Benchmark for LuInO3 (P63cm)

Density: calculated: r2SCANh 8.34 g/cm³; PBE0 8.27 g/cm³; HSE06 8.27 g/cm³; r2SCAN 8.29 g/cm³; r2SCAN+rVV10 8.36 g/cm³ | experiment: 8.3 g/cm³